{"formula": "orthorhombic Mg2CdTeS2", "sg": "Cmc2_1", "xc": "r²SCAN+rVV10", "shear modulus [GPa]": 17, "Young's modulus of elasticity [GPa]": 46}
{"formula": "CuPt-ordered InGaP2", "sg": "R3m", "xc": "r²SCAN", "r2SCAN Boltzmann-transport lattice thermal conductivity κ_l along the best-conducting direction at room temperature [W/(m K)]": 45.95}
{"formula": "Y2AlSi2", "sg": "Immm", "xc": "r²SCAN", "net magnetization [Bohr magnetons per atom]": 0.00}
{"formula": "monoclinic K2ZrTe3", "sg": "P2_1/c", "xc": "r²SCAN+rVV10", "shear modulus [GPa]": 7, "Young's modulus of elasticity [GPa]": 18}
{"formula": "trigonal Pt5Ag7", "sg": "P-3m1", "xc": "r²SCAN+rVV10", "V/N [A^3/atom]": 15.9}
{"formula": "orthorhombic Ni6SiAs", "sg": "Cmcm", "xc": "r²SCAN", "shear modulus [GPa]": 83, "Young's modulus of elasticity [GPa]": 220}
{"formula": "kesterite Ag2ZnSiS4", "xc": "Boltzmann equation in r²SCAN", "relative coherence contribution to the lattice thermal conductivity at room temperature (r2SCAN) [%]": 16.63, "lattice thermal conductivity anisotropy ratio κ_max/κ_min at room temperature (BTE, r2SCAN)": 1.23, "κ_lat along the lowest-conductivity axis (T = 300 K, BTE, r²SCAN) [W/(m K)]": 0.67, "r2SCAN average phonon linewidth-to-frequency ratio at room temperature [%]": 4.4, "isotropic average of the lattice thermal conductivity tensor at room temperature (Boltzmann transport, r2SCAN meta-GGA) [W/(m K)]": 0.77}
{"formula": "trigonal Bi4InTe7", "sg": "P-3m1", "xc": "r²SCAN+rVV10", "K_0 [GPa]": 32}
{"formula": "α-Bi4(P2Se6)3", "xc": "a photodiode's simulation (drift-diffusion, with HSE06's gap and AMSET on r²SCAN's bands)", "bandwidth (BW) as a photodiode [GHz]": 0.84, "product of 3 dB bandwidth and QE [GHz]": 0.64, "saturation photocurrent per unit area [A/cm²]": 568.1}
{"formula": "tetragonal MgBeSi2Sb4", "sg": "I-4", "xc": "r²SCAN's bands fitted to HSE06's (with spin-orbit coupling)", "HSE06+SOC band gap of the bands used [eV]": 0.96}
{"formula": "zeta-Nb2O5", "xc": "r²SCAN", "r2SCAN electronic dielectric constant": 5.64}
{"formula": "hexagonal Sc2NS", "sg": "P6_3/mmc", "xc": "r²SCAN", "r2SCAN resistivity of a square wire of width 8 nm at room temperature, including any spin-orbit correction [micro-ohm cm]": 27.5, "τ_Drude (300 K, r2SCAN, SOC-corrected where applicable) [fs]": 12.3, "phonon contribution to the resistivity at 77 K from Ziman's formula with the r2SCAN functional and any spin-orbit coupling (SOC) correction [micro-ohm cm]": 1.35, "Drude plasma energy at the r2SCAN level, with any correction for the spin-orbit interaction [eV]": 3.85, "phonon-limited temperature coefficient of resistivity α (300 K) [% per K]": 0.450, "ratio of worst-direction to best-direction resistivity in r2SCAN, after any SOC correction": 8.44}